Calculated properties

- Pd-Ag-Zn compound Pd3AgZn (#12): DFT (r2SCAN) Pd 4d projected DOS at the Fermi level (states/eV per Pd atom) 0.29, Ag 4d projected DOS at the Fermi level (states/eV per Ag atom) 0.056, Zn 3d projected DOS at the Fermi level (states/eV per Zn atom) 0.006
- TiVSb (titanium vanadium antimonide) (#59): DFT (r2SCAN) Ti spin moment magnitude (with SOC) 0.62 μB, V spin moment magnitude (with SOC) 1.52 μB
- CaLaNiGa (Amm2): DFT (r2SCAN) V/N 24.7 Å3/atom
- C8H8N2 (#19): r2SCAN + SOC spin-orbit-induced spin splitting in the valence band 0.00 meV, SOC-induced conduction-band spin splitting 0.00 meV
- CrCaAs2O7 (#14): r2SCAN+U largest spin magnetic moment in an atom-centered sphere 3.08 μB, relative energy of the lowest-lying non-altermagnetic spin structure (lowest altermagnet taken as zero) -3.5 meV per magnetic atom
- Hf-Rh-Au-Al compound Hf3RhAu2Al3 (#189): DFT (r2SCAN) ρ × λ (worst axis) 49.6 ×10⁻¹⁶ Ω m²
- Cu-Ga compound Cu8Ga3 (#12): DFT (r2SCAN) calculated bandgap energy 0.00 eV
- SrMg2Rh2B (strontium magnesium rhodium boride) (#123): DFT (r2SCAN) ε2^inter(0.5 eV) 16, ε2^inter(0.75 eV) 16, ε2^inter(1 eV) 21, ε2^inter(1.25 eV) 15, ε2^inter(1.5 eV) 16, ε2^inter(2 eV) 9.9
- Y6OsI10 (yttrium osmium iodide) (#2): hybrid DFT (HSE06) calculated direct gap Eg^dir 0.75 eV, calculated Eg^SOC 0.66 eV, calculated direct gap Eg,dir with spin-orbit coupling included 0.73 eV
- Mg-Pt-Zn compound Mg4Pt5Zn (#123): DFT (r2SCAN) bulk elastic modulus 147 GPa
- Fe-Rh compound Fe3Rh (#123): DFT (r2SCAN) ρ × λ (worst axis) 14.4 ×10⁻¹⁶ Ω m², transport spin polarization 55 %
- Sr2RuAgN (P4/mmm): DFT (r2SCAN) ruthenium 4d occupation number per atom 7.3, centroid of the occupied Ru 4d PDOS (EF = 0) -1.85 eV, silver 4d occupation number per atom 9.9, centroid of the occupied Ag 4d PDOS (EF = 0) -4.84 eV, nitrogen 2p occupation number per atom 4.2, centroid of the occupied N 2p PDOS (EF = 0) -4.26 eV